[PBEsol] Rb3LuSc2Po6 (C2/m) (remark: doubtful: it relaxed to a cell whose proportions differ from the given one's by over 8%): mean atomic volume = 36.1 Å³ per atom
[r²SCAN+rVV10] Co3Si (Pmmn), (100) surface, 5.9 Å film: calculated bandgap energy = 0.00 eV [experiment: bulk Co3Si (phase not stated): band gap = 0 eV (metallic, no gap)]